Simulation summary

formula  space group  system  method  specific surface energy [J/m2]
Mg6PtGa2  P-62m  (10-10) surface, 20.1 Å film  r²SCAN  0.9
(100)-oriented Cs2UO4 surface  I4/mmm  4.4 Å thick film  HSE  0.4